ZnCdP2O7 (space group C2) | MACE-MPA-0+D3(BJ) (machine-learned potential) | elastic Debye temperature θD: 459.9 K
CdZn5O6 (space group P3m1), Mg substituting for Zn (site 3 of 5), 20% Mg | PBE+D3(BJ) | theoretical largest eigenvalue gap in the neighborhood of the Fermi level: 0.517 eV | theoretical HOMO-LUMO gap: 0.517 eV
NaNCO (space group R3m), (11-20) surface, 3.5 Å film | LDA | surface energy per unit area: 0.27 J/m^2
GeC (space group P3m1), B substituting for C (site 4 of 5), 1 in 20 | r²SCAN (remark: doubtful) | substitution energy E_sub: 0.89 eV